adlayer of RuCp on Ru(0001), lateral cell area: 1.59 nm² / rev-vdW-DF2 (remark: not checked against measurements; a forced packing, past saturation) / average formation energy per adsorbed species at 5.0 per square nanometre, referred to solid ruthenium and the gases CH4 and H2 5.81 eV